According to DFT (r2SCAN), an O atom (bonded to 2 In and 2 Ga; 2.96 Å from the defect) at an O vacancy (charge 0; the missing O was bonded to 2 Ga and 1 Zn; nearest metals Ga at 1.6 Å, Zn at 1.6 Å, Ga at 1.7 Å, Zn at 3.1 Å and In at 3.3 Å) in amorphous InGaZnO4 (remark: such values missed their lab check; a learned potential made the glass) has a ¹⁷O quadrupole coupling constant (C_Q) of 4.07 MHz and a quadrupolar asymmetry parameter ηQ of 0.43.